formula	symmetry	theory	average volume per atom [Å³/atom]
tetragonal BaNbRhAs2	I-4m2	r²SCAN	22.8
TaTi2O6	P-31m	r²SCAN	10.6
CoIr2Ni3GeSi5	Pmm2	GGA-PBEsol	12.3
monoclinic Cu2Al2S2TeSe	Pm	GGA-PBEsol	20.9